With r2SCAN meta-GGA, we obtain for tetragonal RbInS$_2$ [No. 140] a theoretical band-gap energy of 2.74 eV.
With HSE06 hybrid DFT, we obtain for trigonal In$_2$Al$_4$P$_3$As$_3$ [No. 156] a theoretical lowest direct bandgap of 1.730 eV.